Computed values

| formula | system | method | remark | result |
|---|---|---|---|---|
| Cu2O(100) with 5.6 bridging OH per nm² (a model of copper's native oxide), carrying the product of O-H* + RuO4 → O-RuO3(OH)* | H2 adsorbed, 1.43 nm² cell | r2SCAN+rVV10 | the precursor's own reaction is doubtful | interatomic distance of the closest molecule–surface hydrogen–hydrogen pair 2.28 Å; adsorbate net charge from Bader analysis 0.00 e |
| MoF₆-treated amorphous HfO₂ (6.7 OH/nm², bearing MoF₅* and F*, with one O transferred from the surface to Mo in the optimized geometry) | H2 adsorbed, 1.19 nm² cell | r2SCAN+rVV10 | one patch of a glass that a learned potential made; the precursor's own reaction is doubtful | interatomic distance of the closest molecule–surface hydrogen–hydrogen pair 2.22 Å; adsorbate net charge from Bader analysis 0.00 e |
| bare Cu(111) surface | H2 adsorbed on a full inhibitor layer of butylphosphonic acid (bound by BuPO3H2 → PC4H10O3* + ½ H2; 5.4 per nm²), 1.48 nm² cell | r2SCAN+rVV10 | includes a rearrangement of the surface | interatomic distance of the closest molecule–surface hydrogen–hydrogen pair 2.66 Å; adsorbate net charge from Bader analysis 0.00 e |
| bare Pt(111) surface | H2 adsorbed on a full inhibitor layer of (dimethylamino)trimethylsilane (bound by SiMe3(NMe2) → SiC5H14N* + ½ H2; 1.8 per nm²), 1.67 nm² cell | r2SCAN+rVV10 | - | interatomic distance of the closest molecule–surface hydrogen–hydrogen pair 2.23 Å; adsorbate net charge from Bader analysis -0.01 e |
| a-Si₂N₂O (NH₂: 1.7 nm⁻², OH: 3.4 nm⁻², NH: 3.4 nm⁻²) | Si2H6 adsorbed, 1.18 nm² cell | r2SCAN+rVV10 | one patch of a glass that a learned potential made; the slab has a lower form | interatomic distance of the closest molecule–surface hydrogen–hydrogen pair 2.06 Å |
| methyl-terminated amorphous SiO₂ with residual OH (2.8 Si-CH₃ and 1.4 OH per nm²), a model of SiOCH | methylsilane adsorbed, 1.45 nm² cell | r2SCAN+rVV10 | one patch of a glass that a learned potential made; the slab may have a lower form | interatomic distance of the closest molecule–surface hydrogen–hydrogen pair 1.93 Å; adsorbate net charge from Bader analysis 0.02 e |
| AlN(0001) with 3/4 ML NH₂ and 1/4 ML NH₃ on the top-layer Al atoms | tetrakis(ethylmethylamido)hafnium adsorbed, 1.00 nm² cell | r2SCAN+rVV10 | crowded by its periodic images; the polar slab has an unscreened field | interatomic distance of the closest molecule–surface hydrogen–hydrogen pair 2.17 Å; adsorbate net charge from Bader analysis -0.02 e |
| amorphous Si₃N₄, surface groups: 4.3 NH₂/nm² + 4.3 NH/nm² | N,N-dimethylaniline adsorbed, 1.16 nm² cell | r2SCAN+rVV10 | one patch of a glass that a learned potential made; the reference surface relaxed to a lower form; the slab has a lower form | interatomic distance of the closest molecule–surface hydrogen–hydrogen pair 2.02 Å; adsorbate net charge from Bader analysis -0.02 e |
| 2×1-reconstructed Si(100) with both atoms of each dimer terminated by one H apiece | bis(2,4-dimethylpentadienyl)ruthenium adsorbed, 1.18 nm² cell | r2SCAN+rVV10 | crowded by its periodic images | interatomic distance of the closest molecule–surface hydrogen–hydrogen pair 2.23 Å |
| TiN(111) surface with a full O monolayer at bulk-continuation N sites, one in three O present as O-H | bis(cyclopentadienyl)dimethylhafnium adsorbed, 0.93 nm² cell | r2SCAN+rVV10 | - | interatomic distance of the closest molecule–surface hydrogen–hydrogen pair 1.78 Å; adsorbate net charge from Bader analysis 0.05 e |
| a-WO₃ with 4.1 OH/nm² (W native oxide model) | H2 adsorbed, 1.46 nm² cell | r2SCAN+rVV10 | one patch of a glass that a learned potential made | interatomic distance of the closest molecule–surface hydrogen–hydrogen pair 2.03 Å; adsorbate net charge from Bader analysis 0.01 e |